DFT results

According to ωB97X-D3(BJ), gaseous NiF(dmap) (name: (1-dimethylamino-2-propoxo)fluoronickel) has a Ni-F distance of 1.782 Å, a Ni-O distance of 1.789 Å, a Ni-N distance of 2.062 Å, a F-Ni-N angle of 104 degrees, a F-Ni-O angle of 168 degrees and a N-Ni-O angle of 88 degrees.